Calculated properties

Task: estimate the r2SCAN result for MnCu3 (space group Pm-3m).
Answer: maximum phonon frequency 260 1/cm, average phonon frequency ⟨ω⟩ 165 1/cm, Debye temp. (from avg. phonon frequency) 317 K, max. phononic bandgap width 0 1/cm, zero-point vibrational energy 30.7 meV atom⁻¹ and specific heat at constant volume at 298 K 0.384 J/(g K)

Task: estimate the r2SCAN result for Rb2Cd(CO3)2 (space group R-3m).
Answer: maximum phonon frequency 1528 1/cm, highest zone-center longitudinal optical phonon frequency 1528 1/cm, average phonon frequency ⟨ω⟩ 463 1/cm, Debye temp. (from avg. phonon frequency) 889 K, max. phononic bandgap width 370 1/cm and zero-point vibrational energy 86.2 meV atom⁻¹

Q: What does r2SCAN give for AgYGe (space group No. 216) (remark: may be too low, without LO-TO splitting)?
A: The maximum phonon frequency is 195 1/cm.

Task: estimate the r2SCAN+rVV10 result for In3AsTe3 (space group Cm) (remark: may be too low, without LO-TO splitting).
Answer: maximum phonon frequency 222 1/cm

Task: estimate the r2SCAN result for IrCaBa2O6 (space group No. 225).
Answer: maximum phonon frequency 775 1/cm, average phonon frequency ⟨ω⟩ 296 1/cm, Debye temp. (from avg. phonon frequency) 569 K, max. phononic bandgap width 158 1/cm, zero-point vibrational energy 55.1 meV atom⁻¹ and specific heat at constant volume at 298 K 0.337 J/(g K)

Task: estimate the r2SCAN+rVV10 result for FeMnS2 (space group No. 115) (remark: may be too low, without LO-TO splitting).
Answer: maximum phonon frequency 346 1/cm

Q: What does r2SCAN+rVV10 give for HoRbSe2 (space group No. 166)?
A: The maximum phonon frequency is 204 1/cm, the highest zone-center longitudinal optical phonon frequency is 204 1/cm, the average phonon frequency ⟨ω⟩ is 114 1/cm, the Debye temp. (from avg. phonon frequency) is 218 K, the max. phononic bandgap width is 0 1/cm and the zero-point vibrational energy is 21.2 meV atom⁻¹.

Q: What does r2SCAN give for Ac2CN2S2 (space group No. 12)?
A: The maximum phonon frequency is 2079 1/cm, the highest zone-center longitudinal optical phonon frequency is 2079 1/cm, the average phonon frequency ⟨ω⟩ is 364 1/cm, the Debye temp. (from avg. phonon frequency) is 698 K, the max. phononic bandgap width is 720 1/cm and the zero-point vibrational energy is 67.6 meV atom⁻¹.

Task: estimate the r2SCAN+rVV10 result for ordered Mg0.5Hg0.5Te (space group No. 115).
Answer: maximum phonon frequency 277 1/cm, highest zone-center longitudinal optical phonon frequency 277 1/cm, average phonon frequency ⟨ω⟩ 122 1/cm, Debye temp. (from avg. phonon frequency) 234 K, max. phononic bandgap width 92 1/cm and zero-point vibrational energy 22.7 meV atom⁻¹

Q: What does r2SCAN give for ilmenite-type LiNbO3 (space group R-3)?
A: The maximum phonon frequency is 824 1/cm, the highest zone-center longitudinal optical phonon frequency is 824 1/cm, the average phonon frequency ⟨ω⟩ is 369 1/cm, the Debye temp. (from avg. phonon frequency) is 708 K, the max. phononic bandgap width is 0 1/cm and the zero-point vibrational energy is 68.6 meV atom⁻¹.
In experiments on LiNbO3 (R3c), the Debye temperature is 503 K.

Q: What does r2SCAN give for 6H-BaRuO3 (space group P63/mmc) (remark: may be too low, without LO-TO splitting)?
A: The maximum phonon frequency is 635 1/cm.

Q: What does r2SCAN give for CaCo2Si2 (space group I4/mmm)?
A: The maximum phonon frequency is 402 1/cm, the average phonon frequency ⟨ω⟩ is 267 1/cm, the Debye temp. (from avg. phonon frequency) is 513 K, the max. phononic bandgap width is 92 1/cm, the zero-point vibrational energy is 49.7 meV atom⁻¹ and the specific heat at constant volume at 298 K is 0.502 J/(g K).